RuOF4 + HCOOH → RuO(HCOO)F3 + HF (gas-phase protonolysis) by transition-state theory with Eckart tunneling on PBE0-D3(BJ)//ωB97X-D3(BJ) (ωB97X-V for some structures) (remark: the same calculation in ωB97M-V missed its lab check on rates; overstated, as the saddle lies below the reactants) => log₁₀[k∞(100 °C)/(cm³ molec⁻¹ s⁻¹)] -11.9, log₁₀[k∞(200 °C)/(cm³ molec⁻¹ s⁻¹)] -12.4, log₁₀[k∞(300 °C)/(cm³ molec⁻¹ s⁻¹)] -12.7, log₁₀[k∞(400 °C)/(cm³ molec⁻¹ s⁻¹)] -12.8
gas-phase protolysis Pt(CH3)3Cp + CH3SH → Pt(CH3S)(CH3)2Cp + CH4 by transition-state theory with Eckart tunneling on r2SCAN-D4//ωB97X-D3(BJ) (remark: the same calculation in ωB97M-V missed its lab check on rates) => log₁₀[k∞(100 °C)/(cm³ molec⁻¹ s⁻¹)] -30.0, log₁₀[k∞(200 °C)/(cm³ molec⁻¹ s⁻¹)] -26.9, log₁₀[k∞(300 °C)/(cm³ molec⁻¹ s⁻¹)] -24.7, log₁₀[k∞(400 °C)/(cm³ molec⁻¹ s⁻¹)] -23.2
Pt(CH3)2(CO)2 + CH3OH → Pt(CH3O)(CH3)(CO)2 + CH4 (gas-phase protonolysis) by transition-state theory with Eckart tunneling on ωB97M-V//ωB97X-D3(BJ) (remark: this method missed its lab check on rates) => log₁₀[k∞(100 °C)/(cm³ molec⁻¹ s⁻¹)] -37.7, log₁₀[k∞(200 °C)/(cm³ molec⁻¹ s⁻¹)] -33.0, log₁₀[k∞(300 °C)/(cm³ molec⁻¹ s⁻¹)] -29.8, log₁₀[k∞(400 °C)/(cm³ molec⁻¹ s⁻¹)] -27.4
gas-phase reaction HfCp2Cl2 + cyclo[CH2SiH2CH2SiH2] → Hf(CH2SiH2CH2SiH2Cl)Cp2Cl, second reactant: a molecular model of a carbosilane ring of two Si; surface modeled: a low-k organosilicate by transition-state theory with Eckart tunneling on ωB97M-V//ωB97X-D3(BJ) (remark: not checked against measurements; another of the model's groups binds in the highest saddle, which may lie too low) => log₁₀[k∞(100 °C)/(cm³ molec⁻¹ s⁻¹)] -35.3, log₁₀[k∞(200 °C)/(cm³ molec⁻¹ s⁻¹)] -31.3, log₁₀[k∞(300 °C)/(cm³ molec⁻¹ s⁻¹)] -28.6, log₁₀[k∞(400 °C)/(cm³ molec⁻¹ s⁻¹)] -26.8
ligand-exchange pathway from HfHF3 + SiH4 to HfH2F2 + SiH3F in the gas phase by transition-state theory with Eckart tunneling on CCSD(T)//ωB97X-D3(BJ) (remark: not checked against measurements; its basis overbinds saddles with such heavy atoms, so the barrier is probably too low) => log₁₀[k∞(100 °C)/(cm³ molec⁻¹ s⁻¹)] -27.5, log₁₀[k∞(200 °C)/(cm³ molec⁻¹ s⁻¹)] -24.5, log₁₀[k∞(300 °C)/(cm³ molec⁻¹ s⁻¹)] -22.5, log₁₀[k∞(400 °C)/(cm³ molec⁻¹ s⁻¹)] -21.1
the gas-phase protolysis W(OH)Br4 + H2O → W(OH)2Br3 + HBr by transition-state theory with Eckart tunneling on ωB97M-V//ωB97X-D3(BJ) (remark: this method missed its lab check on rates; strong spin-orbit coupling is left out) => log₁₀[k∞(100 °C)/(cm³ molec⁻¹ s⁻¹)] -14.5, log₁₀[k∞(200 °C)/(cm³ molec⁻¹ s⁻¹)] -14.3, log₁₀[k∞(300 °C)/(cm³ molec⁻¹ s⁻¹)] -14.2, log₁₀[k∞(400 °C)/(cm³ molec⁻¹ s⁻¹)] -14.1
gas-phase oxidative addition WCp2 + NH3 → WH(NH2)Cp2 by transition-state theory with Eckart tunneling on PBE0-D3(BJ)//ωB97X-D3(BJ) (remark: the same calculation in ωB97M-V missed its lab check on rates; needs a change of spin, so may be far slower; another path, which needs no crossing of spins, may set the rate; may be far slower at low pressure; strong spin-orbit coupling is left out) => common logarithm of the limiting high-pressure second-order rate constant in cm³/(molecule·s) at 100 °C via the singlet pathway -17.7, common logarithm of the limiting high-pressure second-order rate constant in cm³/(molecule·s) at 200 °C via the singlet pathway -16.9, common logarithm of the limiting high-pressure second-order rate constant in cm³/(molecule·s) at 300 °C via the singlet pathway -16.3, common logarithm of the limiting high-pressure second-order rate constant in cm³/(molecule·s) at 400 °C via the singlet pathway -15.8
Ta(CH3)3Cl2 + PH3 → Ta(CH3)2(PH2)Cl2 + CH4 (gas-phase protonolysis) by transition-state theory with Eckart tunneling on r2SCAN-D4//ωB97X-D3(BJ) (remark: the same calculation in ωB97M-V missed its lab check on rates) => log₁₀[k∞(100 °C)/(cm³ molec⁻¹ s⁻¹)] -26.5, log₁₀[k∞(200 °C)/(cm³ molec⁻¹ s⁻¹)] -23.9, log₁₀[k∞(300 °C)/(cm³ molec⁻¹ s⁻¹)] -22.1, log₁₀[k∞(400 °C)/(cm³ molec⁻¹ s⁻¹)] -20.8
gas-phase protolysis SiH(N(CH3)2)3 + HCl → SiHCl(N(CH3)2)2 + HN(CH3)2 by transition-state theory with Eckart tunneling on r2SCAN-D4//ωB97X-D3(BJ) (remark: the same calculation in ωB97M-V missed its lab check on rates; overstated, as the saddle lies below the reactants) => log₁₀[k∞(100 °C)/(cm³ molec⁻¹ s⁻¹)] -14.8, log₁₀[k∞(200 °C)/(cm³ molec⁻¹ s⁻¹)] -14.7, log₁₀[k∞(300 °C)/(cm³ molec⁻¹ s⁻¹)] -14.5, log₁₀[k∞(400 °C)/(cm³ molec⁻¹ s⁻¹)] -14.4
gas-phase reaction Si(CH3)2(N(CH3)2)(OH) + H2O → Si(CH3)(N(CH3)2)(OH)2 + CH4 by transition-state theory with Eckart tunneling on r2SCAN-D4//ωB97X-D3(BJ) (remark: the same calculation in ωB97M-V missed its lab check on rates) => log₁₀[k∞(100 °C)/(cm³ molec⁻¹ s⁻¹)] -36.7, log₁₀[k∞(200 °C)/(cm³ molec⁻¹ s⁻¹)] -32.2, log₁₀[k∞(300 °C)/(cm³ molec⁻¹ s⁻¹)] -29.1, log₁₀[k∞(400 °C)/(cm³ molec⁻¹ s⁻¹)] -27.0
the gas-phase ligand exchange Ir(EtCp)(CO)2 + Al(CH3)3 → Ir(CH3)(CO)2 + Al(EtCp)(CH3)2 by transition-state theory with Eckart tunneling on PW6B95-D3(BJ)//ωB97X-D3(BJ) (remark: not checked against measurements) => log₁₀[k∞(100 °C)/(cm³ molec⁻¹ s⁻¹)] -31.3, log₁₀[k∞(200 °C)/(cm³ molec⁻¹ s⁻¹)] -27.4, log₁₀[k∞(300 °C)/(cm³ molec⁻¹ s⁻¹)] -25.3, log₁₀[k∞(400 °C)/(cm³ molec⁻¹ s⁻¹)] -23.9
the gas-phase protolysis SiH3N(CH3)2 + PH3 → PH2SiH3 + HN(CH3)2 by transition-state theory with Eckart tunneling on PW6B95-D3(BJ)//ωB97X-D3(BJ) (remark: the same calculation in ωB97M-V missed its lab check on rates) => log₁₀[k∞(100 °C)/(cm³ molec⁻¹ s⁻¹)] -32.6, log₁₀[k∞(200 °C)/(cm³ molec⁻¹ s⁻¹)] -28.6, log₁₀[k∞(300 °C)/(cm³ molec⁻¹ s⁻¹)] -26.0, log₁₀[k∞(400 °C)/(cm³ molec⁻¹ s⁻¹)] -24.1
gas-phase abstraction Rh(Me-amd)(CO)2 + O → Rh(CH3NC(CH2)NCH3)(CO)2 + OH, Me-amd: N,N'-dimethylacetamidinate by transition-state theory with Eckart tunneling on r2SCAN-D4//ωB97X-D3(BJ) (remark: not checked against measurements; overstated, as the saddle lies below the reactants) => log₁₀[k∞(100 °C)/(cm³ molec⁻¹ s⁻¹)] -9.2, log₁₀[k∞(200 °C)/(cm³ molec⁻¹ s⁻¹)] -9.2, log₁₀[k∞(300 °C)/(cm³ molec⁻¹ s⁻¹)] -9.2, log₁₀[k∞(400 °C)/(cm³ molec⁻¹ s⁻¹)] -9.1
the gas-phase protolysis W(OH)3F3 + H2O → W(OH)4F2 + HF by transition-state theory with Eckart tunneling on PW6B95-D3(BJ)//ωB97X-D3(BJ) (remark: the same calculation in ωB97M-V missed its lab check on rates) => log₁₀[k∞(100 °C)/(cm³ molec⁻¹ s⁻¹)] -22.8, log₁₀[k∞(200 °C)/(cm³ molec⁻¹ s⁻¹)] -20.9, log₁₀[k∞(300 °C)/(cm³ molec⁻¹ s⁻¹)] -19.7, log₁₀[k∞(400 °C)/(cm³ molec⁻¹ s⁻¹)] -18.8
the gas-phase protolysis MnCp2 + CH3CH2OH → Mn(CH3CH2O)Cp + CpH by transition-state theory with Eckart tunneling on r2SCAN-D4//ωB97X-D3(BJ) (remark: the same calculation in ωB97M-V missed its lab check on rates; a ground state's spin is unsure) => log₁₀[k∞(100 °C)/(cm³ molec⁻¹ s⁻¹)] -15.7, log₁₀[k∞(200 °C)/(cm³ molec⁻¹ s⁻¹)] -15.5, log₁₀[k∞(300 °C)/(cm³ molec⁻¹ s⁻¹)] -15.4, log₁₀[k∞(400 °C)/(cm³ molec⁻¹ s⁻¹)] -15.2
the gas-phase addition MoO2(acac)2 + Si2H6 → MoO(SiH3O)(SiH3)(acac)2, acac: acetylacetonate by transition-state theory with Eckart tunneling on PBE0-D3(BJ)//ωB97X-D3(BJ) (remark: not checked against measurements; a lower saddle may exist; may be far slower at low pressure) => log₁₀[k∞(100 °C)/(cm³ molec⁻¹ s⁻¹)] -38.3, log₁₀[k∞(200 °C)/(cm³ molec⁻¹ s⁻¹)] -33.6, log₁₀[k∞(300 °C)/(cm³ molec⁻¹ s⁻¹)] -30.5, log₁₀[k∞(400 °C)/(cm³ molec⁻¹ s⁻¹)] -28.3
the gas-phase abstraction Ni(dmap)2 + CH3 → Ni(CH3N(CH3)CH2C(CH3)O)(dmap) + CH4, dmap: 1-dimethylamino-2-propoxide by transition-state theory with Eckart tunneling on r2SCAN-D4//ωB97X-D3(BJ) (remark: not checked against measurements) => log₁₀[k∞(100 °C)/(cm³ molec⁻¹ s⁻¹)] -13.3, log₁₀[k∞(200 °C)/(cm³ molec⁻¹ s⁻¹)] -13.1, log₁₀[k∞(300 °C)/(cm³ molec⁻¹ s⁻¹)] -13.0, log₁₀[k∞(400 °C)/(cm³ molec⁻¹ s⁻¹)] -12.9
Si(CH3)3(NH2) + NH3 → Si(CH3)2(NH2)2 + CH4 (gas-phase protonolysis) by transition-state theory with Eckart tunneling on PW6B95-D3(BJ)//ωB97X-D3(BJ) (remark: the same calculation in ωB97M-V missed its lab check on rates) => log₁₀[k∞(100 °C)/(cm³ molec⁻¹ s⁻¹)] -41.1, log₁₀[k∞(200 °C)/(cm³ molec⁻¹ s⁻¹)] -35.4, log₁₀[k∞(300 °C)/(cm³ molec⁻¹ s⁻¹)] -31.7, log₁₀[k∞(400 °C)/(cm³ molec⁻¹ s⁻¹)] -29.0
ligand-exchange pathway from RuOF4 + Al(C2H5)3 to RuO(C2H5)F3 + Al(C2H5)2F in the gas phase by transition-state theory with Eckart tunneling on r2SCAN-D4//ωB97X-D3(BJ) (ωB97X-V for some structures) (remark: not checked against measurements; overstated, as the saddle lies below the reactants) => log₁₀[k∞(100 °C)/(cm³ molec⁻¹ s⁻¹)] -9.6, log₁₀[k∞(200 °C)/(cm³ molec⁻¹ s⁻¹)] -9.5, log₁₀[k∞(300 °C)/(cm³ molec⁻¹ s⁻¹)] -9.5, log₁₀[k∞(400 °C)/(cm³ molec⁻¹ s⁻¹)] -9.7
Hf(CH3O)2(NH2)2 + NH3 → Hf(CH3O)(NH2)3 + CH3OH (gas-phase protonolysis) by transition-state theory with Eckart tunneling on PW6B95-D3(BJ)//ωB97X-D3(BJ) (remark: the same calculation in ωB97M-V missed its lab check on rates) => log₁₀[k∞(100 °C)/(cm³ molec⁻¹ s⁻¹)] -19.6, log₁₀[k∞(200 °C)/(cm³ molec⁻¹ s⁻¹)] -18.0, log₁₀[k∞(300 °C)/(cm³ molec⁻¹ s⁻¹)] -17.2, log₁₀[k∞(400 °C)/(cm³ molec⁻¹ s⁻¹)] -16.7
the gas-phase protolysis RuOF4 + H2O2 → RuO(OOH)F3 + HF by transition-state theory with Eckart tunneling on CCSD(T)//ωB97X-D3(BJ) (remark: the same calculation in ωB97M-V missed its lab check on rates; its basis overbinds saddles with such heavy atoms, so the barrier is probably too low) => log₁₀[k∞(100 °C)/(cm³ molec⁻¹ s⁻¹)] -14.0, log₁₀[k∞(200 °C)/(cm³ molec⁻¹ s⁻¹)] -14.0, log₁₀[k∞(300 °C)/(cm³ molec⁻¹ s⁻¹)] -14.0, log₁₀[k∞(400 °C)/(cm³ molec⁻¹ s⁻¹)] -14.0
ligand-exchange pathway from BH2CH3 + SiH4 to BH3 + SiH3CH3 in the gas phase by transition-state theory with Eckart tunneling on PBE0-D3(BJ)//ωB97X-D3(BJ) (remark: not checked against measurements) => log₁₀[k∞(100 °C)/(cm³ molec⁻¹ s⁻¹)] -22.0, log₁₀[k∞(200 °C)/(cm³ molec⁻¹ s⁻¹)] -20.3, log₁₀[k∞(300 °C)/(cm³ molec⁻¹ s⁻¹)] -19.2, log₁₀[k∞(400 °C)/(cm³ molec⁻¹ s⁻¹)] -18.3
Sn(CH3)4 + CH3SH → Sn(CH3S)(CH3)3 + CH4 (gas-phase protonolysis) by transition-state theory with Eckart tunneling on PW6B95-D3(BJ)//ωB97X-D3(BJ) (remark: the same calculation in ωB97M-V missed its lab check on rates) => log₁₀[k∞(100 °C)/(cm³ molec⁻¹ s⁻¹)] -35.1, log₁₀[k∞(200 °C)/(cm³ molec⁻¹ s⁻¹)] -30.7, log₁₀[k∞(300 °C)/(cm³ molec⁻¹ s⁻¹)] -27.7, log₁₀[k∞(400 °C)/(cm³ molec⁻¹ s⁻¹)] -25.6
the gas-phase ligand exchange NiCl2 + Si(CH3)3(N(CH3)2) → Ni(N(CH3)2)Cl + SiCl(CH3)3 by transition-state theory with Eckart tunneling on PW6B95-D3(BJ)//ωB97X-D3(BJ) (remark: not checked against measurements; the pair may be trapped as a complex) => log₁₀[k∞(100 °C)/(cm³ molec⁻¹ s⁻¹)] -18.5, log₁₀[k∞(200 °C)/(cm³ molec⁻¹ s⁻¹)] -17.8, log₁₀[k∞(300 °C)/(cm³ molec⁻¹ s⁻¹)] -17.3, log₁₀[k∞(400 °C)/(cm³ molec⁻¹ s⁻¹)] -16.9
gas-phase silylation reaction NiCl2 + SiHCl3 → Ni(SiCl3)Cl + HCl by transition-state theory with Eckart tunneling on PW6B95-D3(BJ)//ωB97X-D3(BJ) (ωB97X-V for some structures) (remark: not checked against measurements; needs a change of spin, so may be far slower; another path, which needs no crossing of spins, may set the rate) => common logarithm of the limiting high-pressure second-order rate constant in cm³/(molecule·s) at 100 °C via the singlet pathway -26.2, common logarithm of the limiting high-pressure second-order rate constant in cm³/(molecule·s) at 200 °C via the singlet pathway -23.5, common logarithm of the limiting high-pressure second-order rate constant in cm³/(molecule·s) at 300 °C via the singlet pathway -21.7, common logarithm of the limiting high-pressure second-order rate constant in cm³/(molecule·s) at 400 °C via the singlet pathway -20.5
the gas-phase protolysis Al(CH3)2Cl + CH3SH → Al(CH3S)(CH3)Cl + CH4 by transition-state theory with Eckart tunneling on ωB97M-V//ωB97X-D3(BJ) (remark: this method missed its lab check on rates) => log₁₀[k∞(100 °C)/(cm³ molec⁻¹ s⁻¹)] -18.2, log₁₀[k∞(200 °C)/(cm³ molec⁻¹ s⁻¹)] -17.5, log₁₀[k∞(300 °C)/(cm³ molec⁻¹ s⁻¹)] -17.0, log₁₀[k∞(400 °C)/(cm³ molec⁻¹ s⁻¹)] -16.5
gas-phase ligand exchange BCl3 + Si(CH3)3[N(CH3)2] ⟶ BCl2N(CH3)2 + SiCl(CH3)3 by transition-state theory with Eckart tunneling on PBE0-D3(BJ)//ωB97X-D3(BJ) (remark: not checked against measurements; overstated, as the saddle lies below the reactants) => log₁₀[k∞(100 °C)/(cm³ molec⁻¹ s⁻¹)] -17.1, log₁₀[k∞(200 °C)/(cm³ molec⁻¹ s⁻¹)] -17.0, log₁₀[k∞(300 °C)/(cm³ molec⁻¹ s⁻¹)] -16.9, log₁₀[k∞(400 °C)/(cm³ molec⁻¹ s⁻¹)] -16.8
gas-phase reaction Hf(CH3O)(MeCp)2(CH3) + SiH3OSiOSiH3 → Hf(Si(CH3)(OSiH3)2)(CH3O)(MeCp)2, second reactant: a molecular model of a twofold Si, which is a silylene; surface modeled: silica by transition-state theory with Eckart tunneling on ωB97M-V//ωB97X-D3(BJ) (remark: not checked against measurements; overstated, as the saddle lies below the reactants) => log₁₀[k∞(100 °C)/(cm³ molec⁻¹ s⁻¹)] -16.1, log₁₀[k∞(200 °C)/(cm³ molec⁻¹ s⁻¹)] -16.3, log₁₀[k∞(300 °C)/(cm³ molec⁻¹ s⁻¹)] -16.4, log₁₀[k∞(400 °C)/(cm³ molec⁻¹ s⁻¹)] -16.4
gas-phase silylation Ni(CH2CHCH2)Cp + SiHCl3 → Ni(SiCl3)Cp + CH3CHCH2 by transition-state theory with Eckart tunneling on PBE0-D3(BJ)//ωB97X-D3(BJ) (remark: not checked against measurements; part of the path wasn't followed, so the barrier may be higher; needs a change of spin, so may be far slower) => common logarithm of the limiting high-pressure second-order rate constant in cm³/(molecule·s) at 100 °C via the singlet pathway -21.3, common logarithm of the limiting high-pressure second-order rate constant in cm³/(molecule·s) at 200 °C via the singlet pathway -20.0, common logarithm of the limiting high-pressure second-order rate constant in cm³/(molecule·s) at 300 °C via the singlet pathway -19.1, common logarithm of the limiting high-pressure second-order rate constant in cm³/(molecule·s) at 400 °C via the singlet pathway -18.4
ligand-exchange pathway from SiHF3 + AlH3 to SiH2F2 + AlH2F in the gas phase by transition-state theory with Eckart tunneling on CCSD(T)//ωB97X-D3(BJ) (remark: not checked against measurements; overstated, as the saddle lies below the reactants) => log₁₀[k∞(100 °C)/(cm³ molec⁻¹ s⁻¹)] -14.5, log₁₀[k∞(200 °C)/(cm³ molec⁻¹ s⁻¹)] -14.2, log₁₀[k∞(300 °C)/(cm³ molec⁻¹ s⁻¹)] -14.0, log₁₀[k∞(400 °C)/(cm³ molec⁻¹ s⁻¹)] -13.8
the gas-phase abstraction Rh(MeCp)(chd) + Br → Rh(cyclo[C(CH2)CHCHCHCH])(chd) + HBr, chd: 1,3-cyclohexadiene by transition-state theory with Eckart tunneling on PW6B95-D3(BJ)//ωB97X-D3(BJ) (remark: not checked against measurements) => log₁₀[k∞(100 °C)/(cm³ molec⁻¹ s⁻¹)] -10.9, log₁₀[k∞(200 °C)/(cm³ molec⁻¹ s⁻¹)] -11.3, log₁₀[k∞(300 °C)/(cm³ molec⁻¹ s⁻¹)] -11.6, log₁₀[k∞(400 °C)/(cm³ molec⁻¹ s⁻¹)] -11.7
the gas-phase oxidative addition Ir(hfac)(CO)2 + HI → IrH(hfac)I(CO)2, hfac: hexafluoroacetylacetonate by transition-state theory with Eckart tunneling on r2SCAN-D4//ωB97X-D3(BJ) (remark: the same calculation in ωB97M-V missed its lab check on rates; may be far slower at low pressure) => log₁₀[k∞(100 °C)/(cm³ molec⁻¹ s⁻¹)] -15.6, log₁₀[k∞(200 °C)/(cm³ molec⁻¹ s⁻¹)] -15.2, log₁₀[k∞(300 °C)/(cm³ molec⁻¹ s⁻¹)] -15.0, log₁₀[k∞(400 °C)/(cm³ molec⁻¹ s⁻¹)] -14.8